We ran r²SCAN+rVV10 on SrMnF6 (space group R-3m, no. 166) and found that its E_form is -3.4 eV atom⁻¹.

When a freestanding sheet of Mo4S5Se2Te is calculated with hybrid DFT (HSE06) (remark: doubtful), the electron affinity (EA) is 3.6 eV.